Calculated properties

[r2SCAN meta-GGA] Zn2Rh3V (P4/mmm): mean Bader atomic volume of vanadium = 9.1 Å^3, mean Bader atomic volume of rhodium = 16.6 Å^3, mean Bader atomic volume of zinc = 10.7 Å^3
[HSE06 hybrid DFT] CuCaRb2F6 (P4/mmm): calculated energy band gap = 4.16 eV
[r²SCAN+rVV10 shifted to the HSE06 gap] KIBrF (R3m): n(E ⊥ c) at 589 nm = 1.60, real part of the refractive index for E ∥ c at 589 nm = 2.21
[r2SCAN meta-GGA] Mn4ZnN3 (P63/mmc): largest on-site spin moment (sphere-integrated) = 3.22 Bohr magnetons, stabilization energy of the best altermagnetic state over the best competing magnetic state = -173 meV per magnetic atom
[r2SCAN meta-GGA] Cu2NaKSe2 (P-3m1): mean Bader atomic volume of potassium = 20.7 Å^3, mean Bader atomic volume of sodium = 9.3 Å^3, mean Bader atomic volume of copper = 18.4 Å^3, mean Bader atomic volume of selenium = 32.3 Å^3
[r²SCAN+rVV10] SnCaS2 (P21/m): C46 = -0.7 GPa
[r2SCAN meta-GGA] CoTi6Se2 (P-62m): rigidity modulus = 83.3 GPa, modulus of elasticity = 210 GPa, Poisson's ratio = 0.26, density = 6.04 g/cc, incompressibility K = 146 GPa, universal elastic anisotropy index = 0.03
[r2SCAN meta-GGA] W2SrBaO8 (I-4m2): Ba 5p electron count per atom (filled states) = 5.9, centroid of the occupied Ba 5p PDOS (E_VBM = 0) = -9.13 eV, W 5d electron count per atom (filled states) = 3.2, centroid of the occupied W 5d PDOS (E_VBM = 0) = -3.05 eV, O 2p electron count per atom (filled states) = 4.9, centroid of the occupied O 2p PDOS (E_VBM = 0) = -1.51 eV